clean W(110) surface, C atom (bonded to H, N and C) of intact adsorbed pyridine, coverage 0.88 per nm² | r2SCAN+rVV10 | length of the C–H bond: 1.09 angstrom | length of the C–N bond: 1.38 angstrom | carbon–carbon bond length: 1.45 angstrom | height h above the top non-H atom of the adsorbate-free slab: 2.2 angstrom
formation of [Ru(CH₅N)(H₂O)₅]³⁺ from [Ru(H₂O)₆]³⁺ and CH₅N in water with loss of H₂O, ligand, in any protonation state: methylamine | ωB97M-V/SMD//B3LYP-D4 with no outer waters (remark: this method missed its lab check; the method's mean absolute error on like measurements is 8.1 log units) | decadic logarithm of the complexation constant at 25 °C: 11.5 | ΔG° of reaction at 25 °C: -65.7 kJ mol⁻¹